First-principles data

AlB2P2N (space group P3m1) by MACE-MPA-0 (machine-learned potential) (remark: doubtful: it relaxed to a cell whose proportions differ from the given one's by over 8%) => heat of formation -0.06 eV per atom